Simulation summary

[HSE06 with spin-orbit coupling] rhombohedral Rb2TlBiO3 (R3m): HSE06 overall share of conduction-band-edge spins along a single axis = 50 %, offset of the smallest direct gap above the band gap from the HSE06 hybrid functional with spin-orbit interaction = 0.00 eV, overall proportion of VBM spin polarization along one axis from HSE06 = 50 %, valley splitting energy at the top of the valence band with the HSE06 hybrid functional = 0.000 meV
[HSE06 with spin-orbit coupling] orthorhombic Hg2TeO3 (mercurous tellurite) (Pma2): HSE06 overall share of conduction-band-edge spins along a single axis = 97 %, offset of the smallest direct gap above the band gap from the HSE06 hybrid functional with spin-orbit interaction = 0.25 eV, valley splitting energy at the top of the valence band with the HSE06 hybrid functional = 0.000 meV